Computed values

AgBaPdSb$_{2}$ (#129), neutral antisite Sb on the Ag sublattice, 30-atom simulation cell, with respect to the elemental phases
functional: r²SCAN+SOC
remark: doubtful: it includes the strain energy of another functional's geometry
formation energy: 1.04 eV

Se$_{4}$TaY (#15)
functional: r2SCAN
formation energy: -1.30 eV per atom

InSbSe, Pb substituting for Sb (site 2 of 2) in a sheet, substituted fraction x = 1/12
functional: r2SCAN
lattice constant a: 4.109 Å
lattice constant b: 6.854 Å
height between the outermost atoms: 4.674 Å
mean distance from the doped site to its 3 nearest neighbours: 2.979 Å
change in area per atom: 0.221 %

AsCrHf (#189)
functional: r²SCAN+rVV10
formation energy: -0.60 eV per atom

Al$_{3}$PdRh$_{2}$ (#123)
functional: WC
density of states within about 0.4 eV of the Fermi level: 0.328 states/eV per atom

NaFeO6I (P312), (11-20) surface, 7.5 Å film
functional: PBEsol+U
electron affinity: 6.69 eV

(001) Cu$_{3}$Pd$_{2}$Y$_{2}$ surface (#12), 11.8 Å thick
functional: LDA
remark: doubtful: it includes the strain energy of another functional's geometry
surface energy: 1.80 J/m²

BaLaO$_{6}$Ti$_{2}$ (#123), Y substituting for Ba, substituted fraction x = 1/4
functional: r2SCAN
lattice constant a: 3.946 Å
lattice constant c: 7.906 Å
mean distance from the doped site to its 12 nearest neighbours: 2.748 Å
change in volume per atom: -1.195 %

Li4HgP2 (R-3m)
functional: r2SCAN
lattice constant a: 4.352 Å
lattice constant c: 24.24 Å

InGaAl3Sb5 (Imm2), neutral Sb interstitial, 50-atom cell
functional: r2SCAN
largest shift of a host atom: 2.038 Å

Bi$_{4}$SeY$_{5}$ (#87)
functional: MGGAC
density of states within about 0.4 eV of the Fermi level: 0.239 states/eV per atom

As$_{2}$BeCs$_{4}$ (#166)
functional: MS2
volume: 43.3 Å³ per atom

GeI$_{2}$SeSr$_{4}$ (#10), neutral vacancy on the I sublattice (site 2 of 2), calculated in a cell of 32 atoms
functional: r²SCAN+D3(BJ)-ATM
net spin moment of the cell: 1 μB
largest spin moment on one atom: 0.034 μB

O$_{6}$Pb$_{2}$SnTi (#123)
functional: GAM
bulk modulus: 148 GPa

Ga$_{7}$PdY$_{2}$ (#99)
functional: r2SCAN
density of states within about 0.4 eV of the Fermi level: 0.270 states/eV per atom

(001) Ag$_{3}$S$_{3}$Te surface (#11), 8.1 Å thick
functional: HSEsol
remark: doubtful: it includes the strain energy of another functional's geometry
surface energy: 0.34 J/m²

ZnTiF6 (P-31c), neutral Ti vacancy, 48-atom cell
functional: PBEsol
computed widest gap near the Fermi level: 2.195 eV
computed gap between filled and empty levels: 0.569 eV

CuMoO4-III (P-1), (001) surface, 11.6 Å film
functional: r2SCAN
remark: not the ground state
ionization energy: 6.87 eV

ilmenite O$_{3}$SnTi
functional: LDA
computed smallest direct gap: 1.355 eV

HfOZr (#65)
functional: MACE-MPA-0 (machine-learned potential)
energy of mixing from Zr2O and Hf2O in the P42/mnm structure: -5.295 meV/atom

GeNiO$_{4}$Zn (#63), S substituting for O (2-fold site), substituted fraction x = 1/16
functional: r2SCAN
remark: not the ground state
net spin moment of the cell: 8 μB
largest spin moment on one atom: 1.702 μB

SrMg2Zn9 (C2/m), neutral Zn vacancy (site 2 of 3), 36-atom cell
functional: PBEsol
density of states within about 0.4 eV of the Fermi level: 0.300 states/eV per atom

Be$_{2}$S$_{3}$Se$_{2}$Zn$_{3}$ (#160), neutral vacancy on the Zn sublattice (next to 3 S and 1 Se), calculated in a cell of 70 atoms
functional: DD-RSH-CAM
computed widest gap near the Fermi level: 3.169 eV
largest spin moment on one atom: 0.217 μB

(100) As$_{2}$Zn surface (#96), 8.0 Å thick
functional: r2SCAN
electron affinity: 4.36 eV